First-principles data

At the one-shot HSE06 on r2SCAN+rVV10 orbitals and geometries level, an unsupported (001) nanosheet comprising 6 cationic layers of t-HfO₂ (P42/nmc) (orientation given for a 3.6 × 3.6 × 5.2 Å bulk cell, each surface carrying 2 adsorbed HF per 25 Å²) (remark: not checked against measurements; it may have no barrier to the lower form; sensitive to the arrangement of H; only metastable; the k-mesh can miss a band edge) shows an ionisation energy (mean of both faces) of 8.25 eV, an electron affinity E_vac − EC (avg. of both sides) of 2.30 eV and a calculated band gap (counting any surface states) of 5.95 eV.
According to PBEsol on rescaled r2SCAN geometries (VASP), S on C's site at the double Shockley stacking fault (6,2) on (0001) in SiC (P63mc) (4H polytype, Zhdanov numbers counted towards the Si face, charge 0, relative to its hexagonal site in the bulk) (remark: not checked against measurements; the charge may not stay on the guest; a lower structure may be missing) has a segregation energy in a cubic-stacked layer 0.9 Å from the fault centre towards the cation face of -1.202 eV and a relative energy of the site in a cubic-stacked layer 1.6 Å from the fault centre towards the anion-terminated face of -1.205 eV.